DFT results

Task: estimate the PBEsol on r2SCAN geometries result for Y in solid solution in NiAl in No. 221 (rich limits set by the pure elements or spontaneous vacancies, ignoring other compounds) (remark: the same calculation in r2SCAN missed its lab check).
Answer: equilibrium activation energy for diffusion by the Al vacancy mechanism, relative to its most stable site (Ni-rich limit) 2.45 eV and equilibrium activation energy for diffusion by the Al vacancy mechanism, relative to its most stable site (Al-rich limit) 3.57 eV

Task: estimate the r2SCAN meta-GGA result for Rh in solid solution in AuAl₂ in No. 225 (rich limits set by the pure elements or spontaneous vacancies, ignoring other compounds) (remark: this method missed its lab check).
Answer: equilibrium activation energy for diffusion by the Al vacancy mechanism, relative to its most stable site (Au-rich limit) 3.25 eV and equilibrium activation energy for diffusion by the Al vacancy mechanism, relative to its most stable site (Al-rich limit) 6.16 eV